{"formula": "the second intermediate in the aqueous cleavage of the Ge-Ge bond of GeH2(GeH3)-GeH3 (a cluster model of germanium) by F⁻", "case": "4 further explicit waters, etchant at 1 mol/L, direct path with no adduct; at this point: with the bond broken and a new group on the center", "xc": "B3LYP-D4/C-PCM", "length of the Ge–Ge bond to the leaving group [angstrom]": 4.628}
{"formula": "first intermediate in the aqueous cleavage of the Ge-Ge bond of Ge(OGeH3)2(GeH3)-GeH3 (a cluster model of germanium under its native oxide) by HF", "case": "3 further explicit waters, etchant at 1 mol/L, associative path; at this point: adduct", "xc": "B3LYP-D4/C-PCM", "length of the Ge–Ge bond to the leaving group [angstrom]": 2.443, "d(Ge–F) of the new bond [angstrom]": 2.047, "new bond–leaving group bond angle [°]": 85}
{"formula": "the first transition state in the aqueous cleavage of the Ge-Ge bond of GeH(OH)2-GeH3 (a cluster model of germanium) by HF2⁻ with NH4⁺", "case": "3 further explicit waters, etchant at 1 mol/L, its parts already together, associative path; at this point: Ge-F forms", "xc": "B3LYP-D4/C-PCM", "length of the Ge–Ge bond to the leaving group [angstrom]": 2.425, "imaginary frequency magnitude [cm⁻¹]": 78, "length of the partially formed Ge-F bond [angstrom]": 2.461, "∠(incoming group···central atom–leaving group) [°]": 78}
{"formula": "third transition state in the aqueous cleavage of the Ge-Ge bond of GeH2(OH)-GeH3 (a cluster model of germanium) by NH2O⁻", "case": "3 further explicit waters, etchant at 1 mol/L, associative path; at this point: H transfer", "xc": "B3LYP-D4/C-PCM", "length of the Ge–Ge bond to the leaving group [angstrom]": 4.181, "imaginary frequency magnitude [cm⁻¹]": 1349}